| compound | space group | system | method | remark | result |
|---|---|---|---|---|---|
| Na2UO4 | Pbam | N substituting for O (5-fold site), 6.25% N | r2SCAN meta-GGA | - | net magnetic moment of the simulation cell (spin only) 1 Bohr magnetons; largest local spin magnetic moment μ_spin 0.429 Bohr magnetons |
| ilmenite NiTiO₃ | R-3 | Sc_Ni center, 12.5% Sc | DFT-LDA | not the ground state | net magnetic moment of the simulation cell (spin only) 13 Bohr magnetons; largest local spin magnetic moment μ_spin 1.448 Bohr magnetons |
| K1 S8 V5 | C2/m | Va_S (q = 0) center (site 1 of 4), 28-atom cell | r2SCAN meta-GGA | - | net magnetic moment of the simulation cell (spin only) 22 Bohr magnetons; largest local spin magnetic moment μ_spin 2.271 Bohr magnetons |
| sinoite (Si₂N₂O) | - | Rh_Si center, 1 in 12 | LAK | - | net magnetic moment of the simulation cell (spin only) 1 Bohr magnetons; largest local spin magnetic moment μ_spin 0.534 Bohr magnetons |
| As1 S3 Sc1 | Pnma | Sn_As center, 1 in 8 | mBEEF | - | net magnetic moment of the simulation cell (spin only) 1 Bohr magnetons; largest local spin magnetic moment μ_spin 0.280 Bohr magnetons |
| ZnAl2O4 spinel | Fd-3m | Pt substituting for Zn, 1 in 4 | r2SCAN meta-GGA | - | net magnetic moment of the simulation cell (spin only) 2 Bohr magnetons |
| Cl1 Sb1 Te1 | P3m1 | Te_Cl (q = 0) center, 27-atom cell | LDA+SOC | doubtful: the smearing may have much effect on the result | net magnetic moment of the simulation cell (spin only) 0.016 Bohr magnetons; largest local spin magnetic moment μ_spin 0.001 Bohr magnetons |
| Cd1 Cl6 Sb1 Tl1 | P312 | v_Cl (q = 0) center, 27-atom cell | TASK | - | net magnetic moment of the simulation cell (spin only) 0.997 Bohr magnetons; largest local spin magnetic moment μ_spin 0.406 Bohr magnetons |
| wolframite-type NiMoO₄ | P2/c | Cd_Ni center, 1 in 4 | r2SCAN+rVV10 | not the ground state | net magnetic moment of the simulation cell (spin only) 6 Bohr magnetons; largest local spin magnetic moment μ_spin 1.663 Bohr magnetons |
| Sc1 Se3 Si1 | - | Tl_Si center in a sheet, 1 in 8 | r2SCAN+D3(BJ) | - | net magnetic moment of the simulation cell (spin only) 1 Bohr magnetons; largest local spin magnetic moment μ_spin 0.158 Bohr magnetons |
| Ga2 Hf1 N2 V3 | P3m1 | C_N center (next to 3 Hf and 3 V), 1 in 8 | DFT (PBEsol) | doubtful | net magnetic moment of the simulation cell (spin only) 0.836 Bohr magnetons |
| chalcopyrite CuAlSe₂ | - | Te_Al center, 1 in 8 | AM05 | doubtful | net magnetic moment of the simulation cell (spin only) 0.332 Bohr magnetons; largest local spin magnetic moment μ_spin 0.066 Bohr magnetons |